{"formula": "the reaction cyclo[CH(SiCl3)CHCHCHCH]* → cyclo[CH(SiCl2)CHCHCHCH]* + Cl* on Si-terminated MnP-type RhSi(011) (axes b < a < c)", "xc": "rev-vdW-DF2", "remark": "not checked against measurements", "reaction energy with each species adsorbed separately [eV]": -1.62}
{"formula": "CH2C(O)CHCCHC* → CCHCCHCO* + CH2* on Ir(111)", "xc": "optB88-vdW//rev-vdW-DF2", "remark": "not checked against measurements", "reaction energy with each species adsorbed separately [eV]": 0.20}
{"formula": "amorphous InGaZnO4 (cooled at 270 K/ps)", "case": "O atom (neighbours Ga at 1.85 Å (which has 5 O), Zn at 1.99 Å (3 O), In at 2.10 Å (6 O); 2.76 Å from the defect) at an O vacancy holding one H (charge +1; as H on metal; the missing O was bonded to 2 In and 2 Zn; nearest metals Zn at 1.8 Å, Zn at 1.8 Å, In at 2.6 Å, In at 2.7 Å and Ga at 2.8 Å)", "xc": "r²SCAN", "remark": "not checked against measurements; a learned potential made the glass; without the cell's charged background, about 0.2 eV higher per unit of positive charge; with the core hole its sign may differ", "O 1s binding energy shift in the initial-state approximation, relative to the O mean in the pristine film [eV]": -0.16, "initial-state chemical shift of the O 1s XPS binding energy from the same atom's defect-free value [eV]": 0.35}
{"formula": "amorphous InZnO_x (In/Zn = 5/1)", "case": "In atom (bonded to 5 O at 2.06 to 2.22 Å), pristine structure from quench run 2", "xc": "LAK on r2SCAN geometries", "remark": "such values missed their lab check, which had only other elements; a learned potential made the glass", "¹¹⁵In quadrupolar coupling constant C_Q [MHz]": 121}
{"formula": "gaseous Re(OH)4⁺", "case": "singlet, cation of: tetrahydroxorhenium", "xc": "ωB97M-V//ωB97X-D3(BJ)", "ΔE(singlet → triplet) excluding zero-point energy [eV]": 0.29}
{"formula": "O(2×1)/Mo(110) with threefold-hollow adsorption at θ_O = 0.5", "case": "Si atom (bonded to 3 C and Cl) of intact adsorbed SiMe3Cl, coverage 0.89 × 10¹⁴ cm⁻²", "xc": "RPBE ΔSCF on r2SCAN+rVV10 geometries", "remark": "its lab check passed, but had no case like this; at best metastable, as a reacted form is lower", "Si 2p3/2 XPS peak position on a Fermi-referenced binding-energy scale calibrated with one measured line [eV]": 101.35}
{"formula": "gas-phase reaction ZrCl3(SMe) → ZrCl3 + SMe", "xc": "CCSD(T)//PBE0-D3(BJ)", "remark": "not checked against measurements", "bond dissociation enthalpy at 298 K [kJ/mol]": 345.8}
{"formula": "clean Ru(0001)", "case": "reaction Ta(NMe2)5 → Ta(NMe2)4* + NMe2* (Ta(NMe2)5 = pentakis(dimethylamido)tantalum) at a full inhibitor layer of (dimethylamino)trimethylsilane (bound by SiMe3(NMe2) → SiC5H14N* + ½ H2; 1.9 per nm²), supercell area of 1.57 nm²", "xc": "optB88-vdW//r2SCAN+rVV10", "remark": "not checked against measurements; a product has no bond to the surface, and might desorb; the inhibitors move aside, over an unknown barrier", "reaction energy from the separated reactants to the adsorbed products [eV]": 0.07}
{"formula": "polar dissociation of an isolated MgCl(OH) molecule to Mg(OH)⁺ and Cl⁻ by electron impact", "xc": "r2SCAN-D4//ωB97X-D3(BJ)", "remark": "not checked against measurements", "thermochemical reaction threshold ΔE(0 K) [eV]": 8.64}
{"formula": "Cl adsorbed on clean Pt(110), coverage 13.8 nm⁻²", "case": "cell area 0.87 nm²", "xc": "RPBE//r2SCAN+rVV10", "remark": "a rebuilt layer, which a real surface needn't reach; its electronic state is in doubt; r2SCAN+rVV10 missed its lab check on level shifts; r2SCAN+rVV10's magnetism here may be an artefact", "electron work function [eV]": 7.07, "Δφ vs. the unmodified surface [eV]": 1.95}
{"formula": "silicon (110), monolayer hydrogen-terminated (one H per top Si atom), after 9.6 H per nm² are replaced by fluorine", "case": "cell area 1.25 nm²", "xc": "r2SCAN+rVV10", "remark": "from a provisional projection", "arithmetic mean of the F-Si ICOHP over added F atoms bonded to 1 Si [eV]": -8.11, "avg. F-Si bond order from ICOBI, added F on 1 Si": 0.66}
{"formula": "clean RuAl(110)", "case": "surface Ru atom (bonded to 6 Al and 4 Ru, and to Cl and Nb of the adsorbate; 0.2 Å above the adsorbate-free surface's top heavy atom) beside reacted NbCl5 (split into Cl3Nb (on Al and Ru) and 2 × Cl (on Al and Ru)), coverage 1.00 × 10¹⁴ cm⁻²", "xc": "RPBE ΔSCF on r2SCAN+rVV10 geometries", "remark": "its lab check passed, but had no case like this; its calibration, in a metal, may not carry over; other products may be lower", "Ru 3d5/2 XPS peak position on a Fermi-referenced binding-energy scale calibrated with one measured line [eV]": 279.04}
{"formula": "an O vacancy in amorphous Ga-Zn oxide (Ga:Zn = 2:1)", "case": "168-atom sample no. 1, Fermi level at the conduction band minimum, against ½O2", "xc": "DD-PBE0", "remark": "a learned potential made the glass; not checked against measurements", "sum of the lowest formation energy and the long-range migration barrier, charge +2 [eV]": 6.39}
{"formula": "gas-phase reaction Pt(dmap)2 + H2O → Pt(OH)(dmap) + Hdmap", "case": "dmap: 1-dimethylamino-2-propoxo", "xc": "transition-state theory on ωB97M(2)//PBE0-D3(BJ)", "remark": "not checked against measurements; the saddle lies below the separated products; the barrier from the reactants' complex may be much higher", "base-10 logarithm of the per-molecule reaction rate in s⁻¹ at 200 °C and p(co-reactant) = 100 Pa": -11.6, "base-10 logarithm of the per-molecule reaction rate in s⁻¹ at 300 °C and p(co-reactant) = 100 Pa": -7.8, "base-10 logarithm of the per-molecule reaction rate in s⁻¹ at 400 °C and p(co-reactant) = 100 Pa": -5.2}
{"formula": "the reaction SiClF2* → SiF2* + Cl* on Si-terminated NiSi2(111)", "xc": "harmonic transition-state theory on RPBE//rev-vdW-DF2", "log10 of the rate constant of the forward reaction in s⁻¹ at 200 °C": 1.9, "log10 of the rate constant of the forward reaction in s⁻¹ at 300 °C": 3.7, "log10 of the rate constant of the forward reaction in s⁻¹ at 400 °C": 5.0, "300 °C reverse rate constant per site at unit coverages, log10(k/s⁻¹)": 5.3}
{"formula": "*SiHF → *SiF + *H over Rh(211)", "xc": "RPBE//rev-vdW-DF2", "intrinsic activation energy of the surface step, from the adsorbed reactant [eV]": 0.16}